DFT results

Formula	Case	Functional	Remark	Result
Sn segregated to the coincidence interface between Mo(110) and Si-terminated 3C-SiC(111)	one solute per 0.84 nm² of interface, lattice-matched at 6:5 surface cells with a 19.5° twist, mismatch strain of 2.3% and 0.2% taken up by SiC	r2SCAN meta-GGA	not checked against measurements; an idealized interface, with no sites tried inside the SiC	ΔE_seg (free surface) for a solute moving from a bulk Mo substitutional site onto the Mo fracture surface, negative if bound -2.63 eV
platinum at the Σ9 (221)[11̄0] symmetric tilt grain boundary in bcc molybdenum	one segregated atom for every 0.89 nm² of boundary	r2SCAN meta-GGA	not checked against measurements	segregation energy to the free surface, referenced to a substitutional solute in bulk Mo, most favourable site on either fracture surface (negative favours segregation) -1.71 eV